HSE06 run on ScInN2 [P3m1], +1.2% biaxial strain in the (0001) plane finished: calculated bandgap = 2.5 eV
HSE06@PBE run on AlB3N4 [P-43m] finished: calculated bandgap = 5.0 eV
GW (G0W0 from PBE) run on tetragonal PbTiO3 [P4mm], -1.6% biaxial strain in the (001) plane finished: calculated bandgap = 3.6 eV
HSE06 run on YGaN2 [P-4m2], at 2.5 GPa finished: calculated bandgap = 1.5 eV